CrPd8 [I4/mmm], (100) surface plane, 12.3 Å thin film
functional: r2SCAN
remark: not the ground state
density of states N(E) averaged over approximately EF ± 0.2 eV: 1.512 states/eV per atom
spin polarization near the Fermi level: 47.82 %
largest atomic spin magnetic moment: 3.381 μB